First-principles data

The B_Ga-F_N associate in wurtzite gallium nitride (charge +2, Cs symmetry, local vibrational mode: the 2nd highest of 9) was studied in DFT (r2SCAN), where its kinetic energy distribution (KED) fraction for the B atom in the defect equals 0.67, its mode kinetic energy fraction on N at 1.53 Å from the defect B atom (higher value of 2 such neighbors) equals 0.12, its mode kinetic energy fraction on N at 1.53 Å from the defect B atom (lower value of 2 such neighbors) equals 0.09, its fractional contribution to the kinetic energy of the mode from one nitrogen atom located 1.52 Å from the defect boron equals 0.06 and its angle between the c axis and the displacement of the defect B atom equals 20 deg.
Within DFT (r2SCAN), interstitial O next to interstitial O in α-quartz SiO2 in P3221 (charge 0, C1 symmetry, local vibrational mode: the only one, mainly a stretch of O-O) is found to have a kinetic energy distribution (KED) fraction for one of the two O atoms in the defect of 0.50, a proportion of the vibrational mode's kinetic energy carried by the other atom of the defect's O pair of 0.50 and a polar angle θ of the displacement relative to c (one O of the two in the defect) of 50 deg.
The Sn_Si-N_i associate in diamond cubic silicon in Fd-3m (charge -1, Cs symmetry, local vibrational mode: the 2nd highest of 3) was studied in DFT (r2SCAN), where its kinetic energy distribution (KED) fraction for the N atom in the defect equals 0.75, its mode KE fraction on one Si (1.75 Å from defect N) equals 0.18, its mode KE fraction on one Si (1.76 Å from defect N) equals 0.06 and its angle between ⟨100⟩ and the displacement of the defect N atom equals 18 deg.
Mg on Hf's site next to N on O's site in monoclinic HfO2 in P21/c (charge 0, at a 3-fold site of O, C1 symmetry, local vibrational mode: the only one, mainly a stretch of O-N) was studied in DFT (r2SCAN), where its kinetic energy distribution (KED) fraction for the N atom in the defect equals 0.55 and its fractional contribution to the kinetic energy of the mode from one oxygen atom located 1.39 Å from the defect nitrogen equals 0.44.
Within DFT (r2SCAN), the C_Si-O_N associate in β-silicon nitride (charge +1, Cs symmetry, local vibrational mode: the 2nd highest of 3) is found to have a kinetic energy distribution (KED) fraction for the C atom in the defect of 0.60, a mode kinetic energy fraction on N at 1.41 Å from the defect C atom (higher value of 2 such neighbors) of 0.10, a mode kinetic energy fraction on N at 1.41 Å from the defect C atom (lower value of 2 such neighbors) of 0.10, a fractional contribution to the kinetic energy of the mode from one nitrogen atom located 1.38 Å from the defect carbon of 0.04 and an angle between the c axis and the displacement of the defect C atom of 1 deg.
Within DFT (r2SCAN), N_O in InGaZnO4 (IGZO) in P2/m (Ga and Zn ordered in rows, charge -1, Cs symmetry, local vibrational mode: the highest of 2) is found to have a kinetic energy distribution (KED) fraction for the N atom in the defect of 0.81, a mode KE fraction on one Ga (1.87 Å from defect N) of 0.03, a mode KE fraction on one Ga (1.88 Å from defect N) of 0.03 and a squared amplitude of the normalized mass-weighted eigenvector on an O atom close to the defect of 0.02.
Within DFT (r2SCAN), the O_C-H_i associate in 4H-silicon carbide (4H polytype, charge -1, C1 symmetry, local vibrational mode: the 3rd highest of 4, a bend or wag of H across its bonds to Si and Si) is found to have a kinetic energy distribution (KED) fraction for the H atom in the defect of 0.89 and an angle between the c axis and the displacement of the defect H atom of 71 deg.
The Mg_Al-H_i associate in sapphire (alumina) (charge 0, C1 symmetry, local vibrational mode: the 3rd highest of 3, a bend or wag of H across its bond to O) was studied in DFT (r2SCAN), where its kinetic energy distribution (KED) fraction for the H atom in the defect equals 0.81, its fractional contribution to the kinetic energy of the mode from one oxygen atom located 1.00 Å from the defect hydrogen equals 0.08 and its angle between the c axis and the displacement of the defect H atom equals 68 deg.
Within DFT (r2SCAN), N_i in ordered Hf0.5Zr0.5O2 in Pc (polar orthorhombic phase, Hf and Zr in alternate (001) planes, charge 0, at a 3-fold site of O, C1 symmetry, local vibrational mode: the only one, mainly a stretch of O-N) is found to have a kinetic energy distribution (KED) fraction for the N atom in the defect of 0.57 and a fractional contribution to the kinetic energy of the mode from one oxygen atom located 1.35 Å from the defect nitrogen of 0.42.
Si on Hf's site next to a vacancy of O in HfSiO4 in I41/amd (charge +2, Cs symmetry, local vibrational mode: the highest of 5, mostly of atoms other than the defect's Si, in a phonon gap) was studied in DFT (r2SCAN), where its fractional contribution to the mode's kinetic energy from the largest contributor of 3 oxygen atoms 1.83 Å from the defect's silicon equals 0.17, its mode kinetic energy fraction on the larger contributor of 2 nearby Si atoms equals 0.10, its kinetic energy distribution (KED) fraction for the 2nd most contributing of 3 O atoms located 1.83 Å from the defect Si equals 0.05, its mode kinetic energy fraction on O at 1.83 Å from the defect Si atom (3rd highest value among 3 such neighbors) equals 0.04, its mode kinetic energy fraction on O at 1.89 Å from the defect Si atom (higher value of 2 such neighbors) equals 0.03 and its fraction of the mode's kinetic energy on one Si atom 2.65 Å from the defect Si atom equals 0.03.
Within DFT (r2SCAN), the B_C-H_i associate in diamond (carbon) (charge 0, C1 but nearly Cs symmetry, local vibrational mode: the 2nd highest of 3) is found to have a kinetic energy distribution (KED) fraction for the H atom in the defect of 0.83, a mode KE fraction on one C (1.13 Å from defect H) of 0.10, a kinetic energy distribution (KED) fraction for the B atom in the defect of 0.06 and an angle between ⟨111⟩ and the displacement of the defect H atom of 8 deg.
Within DFT (r2SCAN), the C_O-H_i associate in β-gallium oxide (charge -1, at a 3-fold site of O, Cs symmetry, local vibrational mode: the 3rd highest of 4, a bend or wag of H across its bond to C) is found to have a kinetic energy distribution (KED) fraction for the H atom in the defect of 0.85 and a kinetic energy distribution (KED) fraction for the C atom in the defect of 0.11.